Calculated properties

According to r²SCAN, orthorhombic Ba₂AuGeSi₂ [#69] has a volume of 26.8 Å³ per atom.
At the r²SCAN level, orthorhombic Sc₂Pt₃ [#43] shows a field gradient Vzz (Sc) of -1.41 ×10²¹ V/m², a field gradient's asymmetry (Sc) of 0.48, a quadrupole coupling size (Sc) of 7.52 MHz and a highest NQR line (Sc) of 1.57 MHz.
At the r²SCAN level, tetragonal La₅Mg₄Sn [#123] shows an electrons per atom (filled shells, Sn 5p) of 2.8 and a band centre from the Fermi level (filled shells, Sn 5p) of -1.86 eV.
At the r²SCAN level, tetragonal La₂CuZn₇ [#115] shows a width of hyperbolic range of 0.00 eV and a mean interband ε2 from 800 to 2500 nm of 44.
At the r2SCAN+rVV10 level, HgZnSe2 [Cm] shows a bulk over shear modulus of 3.04, a longitudinal sound speed of 3.53 km/s, a transverse sound speed of 1.69 km/s, a mean sound speed of 1.90 km/s, a Debye temperature of 192 K and a minimum lattice thermal conductivity of 0.44 W/(m K).
At the r2SCAN+rVV10 level, monoclinic Ag₂ZrI₈ [#12] shows a volume of 40.3 Å³ per atom.
According to r2SCAN+U, trigonal SrMoSbO₆ [#163] has a mean electron effective mass of 7.20 electron masses.
According to r2SCAN+U+rVV10, FeW2Cl10 [C2/c] has a nearest neighbours (W–Cl) of 2.26 Å and a nearest neighbours (Fe–Cl) of 2.41 Å.
At the r²SCAN level, triclinic CuGa₂SeS₃ [#1] shows an elastic constant (C45) of -0.6 GPa, an elastic constant (C46) of -0.6 GPa and an elastic constant (C56) of 1.7 GPa.
According to r²SCAN, cubic MgZn₄Ga [#216] has a formation energy of 0.00 eV per atom.
According to r²SCAN, hexagonal GdRu₃B₂ [#191] has a magnetisation of 0.96 T and a spin polarisation at Fermi level of 18 %.
According to r²SCAN, orthorhombic Y₂CuZn₂ [#71] has an interband ε2 (3 eV) of 4.9 and an interband ε2 (5 eV) of 5.5.
According to r²SCAN, orthorhombic SrMg₂Zn [#63] has a bulk modulus of 31 GPa.
According to r²SCAN, tetragonal Nb₃Au₂ [#139] has an absorption of a small sphere in water (400 to 700 nm) of 10 μm²/μm³ and an absorption of a small sphere in water (700 to 1350 nm) of 4.1 μm²/μm³.
At the r²SCAN level, K2ZrV2O8 [P-3] shows a field gradient Vzz (K) of -2.65 ×10²¹ V/m², a field gradient's asymmetry (K) of 0.00, a quadrupole coupling size (K) of 3.87 MHz, a highest NQR line (K) of 1.93 MHz, a field gradient Vzz (Zr) of -0.73 ×10²¹ V/m² and a field gradient's asymmetry (Zr) of 0.00.
According to r²SCAN, NaAlO2 [Pna21] has an elastic constant (C11) of 143 GPa, an elastic constant (C12) of 84.4 GPa, an elastic constant (C13) of 32.6 GPa, an elastic constant (C22) of 151 GPa, an elastic constant (C23) of 66.7 GPa and an elastic constant (C33) of 145 GPa.